{"formula": "Cu2Ni", "sg": "Immm", "case": "(100) facet, slab thickness = 6.2 Å", "xc": "PBE", "remark": "doubtful", "electronic DOS in a window of about ±0.2 eV centered on the Fermi energy [states/eV per atom]": 0.696}
{"formula": "ordered Sb2Se0.5Te2.5", "sg": "C2/m", "xc": "LDA", "shortest interatomic distance [Å]": 2.974}
{"formula": "Ti3Hf3N4O6", "sg": "Amm2", "xc": "MACE-MPA-0+D3(BJ) (machine-learned potential)", "formation energy [eV per atom]": -2.7}
{"formula": "WTaC", "sg": "P3m1", "case": "neutral point defect V(Ta), relative to the pure elements, supercell of 27 atoms", "xc": "r²SCAN", "defect formation energy [eV]": 4.3}